First-principles data

Task: estimate the PBE+D3(BJ) result for monoclinic PtHfS<sub>4</sub> [P2/m, no. 10] (under biaxial strain of +2% in the (100) plane, other dimensions fixed).
Answer: mean distance to the nearest neighbour 2.456 Å, shortest distance from S to its first shell of neighbours 2.431 Å and longest distance from S to its first shell of neighbours 2.559 Å

Q: What does PBE+D3(BJ) give for monoclinic NbSe<sub>2</sub>Br<sub>2</sub> [C2/m, no. 12] (under biaxial strain of +3.6% in the (001) plane, other dimensions fixed)?
A: The mean distance to the nearest neighbour is 2.566 Å, the shortest distance from Br to its first shell of neighbours is 2.790 Å and the longest distance from Br to its first shell of neighbours is 2.819 Å.

Q: What does DFT (PBE) give for orthorhombic VHfO<sub>4</sub> [Cmmm, no. 65] (constrained to the TiVO<sub>4</sub> lattice)?
A: The mean distance to the nearest neighbour is 1.911 Å and the mean distance from the Hf site to its 6 nearest neighbours is 2.018 Å.

Task: estimate the DFT (PBE) result for a sheet of InSbSeTe2 (on the lattice of BiSbSeTe2).
Answer: mean distance to the nearest neighbour 2.824 Å, height between the outermost atoms 7.524 Å and mean distance from the In site to its 6 nearest neighbours 3.105 Å

Q: What does DFT (PBEsol) give for orthorhombic ordered Cd<sub>0.2</sub>Zn<sub>0.8</sub>O [Imm2, no. 44] (constrained to the MgZn<sub>4</sub>O<sub>5</sub> lattice)?
A: The mean distance to the nearest neighbour is 1.951 Å and the mean distance from the Cd site to its 4 nearest neighbours is 2.147 Å.

Q: What does DFT (PBE) give for hexagonal Ga<sub>2</sub>AgZr<sub>6</sub> [P-62m, no. 189] (constrained to the Zr<sub>6</sub>CoGa<sub>2</sub> lattice)?
A: The mean distance to the nearest neighbour is 2.835 Å and the mean distance from the Ag site to its 6 nearest neighbours is 2.758 Å.

Q: What does DFT (PBE) give for brookite TiO<sub>2</sub> [Pbca, no. 61] (under biaxial strain of +3% in the (100) plane, other dimensions fixed)?
A: The mean distance to the nearest neighbour is 1.879 Å, the shortest distance from Ti to its first shell of neighbours is 1.865 Å and the longest distance from Ti to its first shell of neighbours is 2.204 Å.

Task: estimate the r2SCAN meta-GGA result for tetragonal SrCl<sub>2</sub> [P4<sub>2</sub>/mnm, no. 136].
Answer: mean distance to the nearest neighbour 2.894 Å, lattice constant c 4.480 Å and shortest distance from Sr to another atom 2.894 Å

Q: What does r2SCAN meta-GGA give for antiperovskite Ca3SnO [Pm-3m] (+4.5% shear strain between [001] and [110])?
A: The mean distance to the nearest neighbour is 2.603 Å, the shortest distance from Ca to its first shell of neighbours is 2.414 Å and the longest distance from Ca to its first shell of neighbours is 2.414 Å.

Q: What does DFT (PBE) give for KMgF3 [Pm-3m] (on the lattice of KMnF3)?
A: The mean distance to the nearest neighbour is 2.293 Å and the mean distance from the Mg site to its 6 nearest neighbours is 2.117 Å.

Q: What does DFT (PBE) give for orthorhombic Te<sub>2</sub>MoO<sub>9</sub> [Cmmm, no. 65] (constrained to the W<sub>2</sub>MoO<sub>9</sub> lattice)?
A: The mean distance to the nearest neighbour is 1.926 Å and the mean distance from the Te site to its 6 nearest neighbours is 1.943 Å.

Task: estimate the r2SCAN meta-GGA result for Laves phase CsBi2 [Fd-3m] (on the lattice of RbBi2).
Answer: mean distance to the nearest neighbour 3.605 Å and mean distance from the Cs site to its 16 nearest neighbours 4.042 Å

Q: What does r2SCAN meta-GGA give for GaAlNP [Cm] (+1.6% biaxial strain in the (001) plane, other dimensions held)?
A: The mean distance to the nearest neighbour is 2.074 Å, the shortest distance from P to its first shell of neighbours is 2.250 Å and the longest distance from P to its first shell of neighbours is 2.404 Å.

Task: estimate the DFT (PBEsol) result for β-TeO<sub>3</sub> (under biaxial strain of -4.5% in the (0001) plane, other dimensions fixed).
Answer: mean distance to the nearest neighbour 1.915 Å, shortest distance from Te to its first shell of neighbours 1.915 Å and longest distance from Te to its first shell of neighbours 1.915 Å

Q: What does DFT (PBEsol) give for orthorhombic Ni<sub>4</sub>Co<sub>2</sub>FeMn [Pmm2, no. 25] (under biaxial strain of +2.25% in the (001) plane, other dimensions fixed)?
A: The mean distance to the nearest neighbour is 2.478 Å, the shortest distance from Ni to its first shell of neighbours is 2.460 Å and the longest distance from Ni to its first shell of neighbours is 2.521 Å.

Task: estimate the DFT (PBE) result for trigonal Zn<sub>4</sub>Hg<sub>4</sub>S<sub>7</sub>Se [P3m1, no. 156] (constrained to the Cd<sub>4</sub>Zn<sub>4</sub>S<sub>7</sub>Se lattice).
Answer: mean distance to the nearest neighbour 2.438 Å and mean distance from the Hg site to its 4 nearest neighbours 2.545 Å

Task: estimate the DFT (PBEsol) result for Co7Cu3 [Amm2] (+2% uniaxial strain along [010], other dimensions held).
Answer: mean distance to the nearest neighbour 2.453 Å, shortest distance from Co to its first shell of neighbours 2.427 Å and longest distance from Co to its first shell of neighbours 2.576 Å

Q: What does rVV10 give for monoclinic ordered Ga<sub>2</sub>Se<sub>0.5</sub>Te<sub>2.5</sub> [Cm, no. 8] (constrained to the Sb<sub>4</sub>SeTe<sub>5</sub> lattice)?
A: The mean distance to the nearest neighbour is 2.760 Å and the mean distance from the Ga site to its first shell of neighbours is 2.915 Å.

Q: What does DFT (PBE) give for cubic SnRb<sub>2</sub>Br<sub>6</sub> (under biaxial strain of +1% in the (110) plane, other dimensions fixed)?
A: The mean distance to the nearest neighbour is 2.928 Å, the shortest distance from Br to its first shell of neighbours is 2.653 Å and the longest distance from Br to its first shell of neighbours is 2.655 Å.

Task: estimate the DFT (PBEsol) result for hexagonal Zn<sub>3</sub>Hf<sub>4</sub> [P6/mmm, no. 191] (constrained to the Hf<sub>4</sub>Al<sub>3</sub> lattice).
Answer: mean distance to the nearest neighbour 2.759 Å and mean distance from the Zn site to its 12 nearest neighbours 2.909 Å

Task: estimate the DFT (PBE) result for tetragonal NbTiN<sub>2</sub> [P4/mmm, no. 123] (under biaxial strain of +1.5% in the (001) plane, other dimensions fixed).
Answer: mean distance to the nearest neighbour 2.161 Å, shortest distance from Ti to its first shell of neighbours 2.161 Å and longest distance from Ti to its first shell of neighbours 2.206 Å

Task: estimate the DFT (PBEsol) result for Sc2TaNbO8 [P2] (+2.4% uniaxial strain along [100], other dimensions held).
Answer: mean distance to the nearest neighbour 1.959 Å, shortest distance from Ta to its first shell of neighbours 1.910 Å and longest distance from Ta to its first shell of neighbours 2.139 Å

Q: What does DFT (PBEsol) give for tetragonal SnF<sub>2</sub> [P4<sub>2</sub>/mnm, no. 136]?
A: The mean distance to the nearest neighbour is 2.366 Å, the lattice constant a is 5.462 Å, the lattice constant c is 3.801 Å and the shortest distance from Sn to another atom is 2.366 Å.

Q: What does DFT (PBEsol) give for monoclinic NbRuSr<sub>2</sub>O<sub>6</sub> [C2/m, no. 12] (under biaxial strain of +1.6% in the (001) plane, other dimensions fixed)?
A: The mean distance to the nearest neighbour is 2.122 Å, the shortest distance from Sr to its first shell of neighbours is 2.634 Å and the longest distance from Sr to its first shell of neighbours is 3.015 Å.